DFT results

r²SCAN run on Ta2ZrC2 (Immm) finished: interband contribution to ε_2 at 0.5 eV = 36, interband contribution to ε_2 at 0.75 eV = 22, interband contribution to ε_2 at 1 eV = 21, interband contribution to ε_2 at 1.25 eV = 20, interband contribution to ε_2 at 1.5 eV = 17, interband contribution to ε_2 at 2 eV = 16
r²SCAN run on SnIn2Mg5 (I4/mmm) finished: indium electric field gradient (V_zz) = -3.64 ×10²¹ V/m², η of the EFG at In = 0.00, In quadrupolar coupling magnitude = 68.0 MHz, In NQR frequency ν_NQR (highest line) = 11.3 MHz, tin electric field gradient (V_zz) = 3.51 ×10²¹ V/m², η of the EFG at Sn = 0.00
r²SCAN run on SnNbP3O12 (R3c) finished: volume per atom = 14.4 A^3/atom
r²SCAN run on AuMnHf2 (P4/mmm) finished: Drude plasma frequency = 4.02 eV, Fermi velocity v_F (rms) = 4.44 ×10⁵ m/s, ρ·λ = 14.5 ×10⁻¹⁶ Ω m², ħω_p,min = 1.70 eV, ω_p,max = 4.78 eV, ρλ product along the best axis = 10.5 ×10⁻¹⁶ Ω m²
r2SCAN+rVV10 run on Ac2PmK3S6 (C2/m) finished: DOS effective mass m_d* of the conduction band = 1.1 mₑ, effective DOS N_c (T = 300 K) = 3.1e+19 cm⁻³, spacing of the two lowest CBs = 0.41 eV, hole effective mass = 2.8 mₑ, hole DOS mass m_dh = 2.9 mₑ, effective density of states at the valence band edge at room temperature = 1.3e+20 cm⁻³
r2SCAN+U run on Bi2MnTiO6 (R3) finished: DOS effective mass m_d* of the conduction band = 2.2 mₑ, effective DOS N_c (T = 300 K) = 8.3e+19 cm⁻³, CB1–CB2 separation within the CBM spin channel = 0.03 eV, hole effective mass = 3.3 mₑ, hole DOS mass m_dh = 4.5 mₑ, effective density of states at the valence band edge at room temperature = 2.4e+20 cm⁻³
r²SCAN run on Ga5Rh4Ru (P4/mmm), recoil-free γ-ray resonance absorption by ruthenium-99 finished: δ(Ru) relative to metallic Ru = -0.62 mm/s, quadrupolar coupling constant at the Ru nucleus = 0.31 mm/s, ruthenium electric field gradient (V_zz) = 4.01 ×10²¹ V/m², η of the EFG at Ru = 0.00
r2SCAN+rVV10 shifted to the HSE06 gap run on ScCsGeCl6 (P312) finished: refractive index n (λ → ∞) = 1.79, high-frequency dielectric constant = 3.20, refractive index at a wavelength of 589 nm = 1.84, long-wavelength birefringence = 0.058, birefringence at 589 nm = 0.075, Abbe no. = 21
r2SCAN+rVV10 run on MgSb2Se4 (C2/m) finished: E_f = -0.55 eV per atom
r2SCAN+rVV10 run on AgPS3 (P42/mnm) finished: Ag 4d orbital occupancy per atom = 9.8, normalized first moment of the occupied Ag 4d projected density of states about the VBM = -3.21 eV, P 3p orbital occupancy per atom = 2.8, S 3p orbital occupancy per atom = 4.5, normalized first moment of the occupied S 3p projected density of states about the VBM = -3.21 eV
r²SCAN run on Fe4VTa (F-43m) finished: Ta 5d orbital occupancy per atom = 4.1, mean energy of the filled tantalum 5d states measured from the Fermi level = -2.78 eV, V 3d orbital occupancy per atom = 3.8, mean energy of the filled vanadium 3d states measured from the Fermi level = -2.11 eV, Fe 3d orbital occupancy per atom = 6.8, mean energy of the filled iron 3d states measured from the Fermi level = -2.68 eV
HSE run on CoCs2Br2F2 (C2/m) finished: calculated bandgap energy = 4.72 eV